rock-salt PbSe [Fm-3m], (110) surface, 8.8 Å film | DFT-LDA | ionization potential: 4.96 eV
Bi3SbSe6, 2D slab | GGA-PBEsol (remark: doubtful) | ionization potential: 5.75 eV
monoclinic ZrPtS2Se2 [#6], 2D slab, 4 layers thick | DFT-LDA (remark: doubtful) | ionization potential: 5.38 eV
trigonal CdZn2Te3 [#156], (11-20)-oriented surface, thickness t = 4.5 Å | GGA-PBE | ionization potential: 5.43 eV
Al3NPAs [P3m1], (11-20) surface, 3.7 Å film | GGA-PBE | ionization potential: 5.35 eV
Cu2S [P43212], (001) surface, 5.2 Å film | r²SCAN | ionization potential: 4.64 eV
monoclinic Pt2SSe2Te [#8], (010)-oriented surface, thickness t = 3.8 Å | GGA-PBE | ionization potential: 4.64 eV
orthorhombic sodium nitrite [#44], (010)-oriented surface, thickness t = 13.5 Å | GGA-PBEsol | ionization potential: 6.26 eV
indium arsenide, thin film exposing the (110) face, slab thickness of about 11 Å | PBE0@PBE | ionization potential: 5.55 eV
rhombohedral ordered GaP0.8As0.2 [#160], (11-20)-oriented surface, thickness t = 3.9 Å | GGA-PBEsol | ionization potential: 5.51 eV
WMoSe4 [Cm], sheet, 1 layer | r2SCAN+D3(BJ) | ionization potential: 5.43 eV
orthorhombic InGa2N3 [#36], (100)-oriented surface, thickness t = 5.0 Å | GGA-PBEsol | ionization potential: 5.97 eV